Calculated properties

[HSE] intermetallic Ti₅In (space group Amm2), (010) face, film thickness 8.8 Å: density of states within about 0.2 eV of the Fermi level = 0.630 states/eV per atom
[MACE-MPA-0 (machine-learned potential)] SrMgGe (space group Pnma), Bi substituting for Ge, 1 in 8: substitution energy = -0.16 eV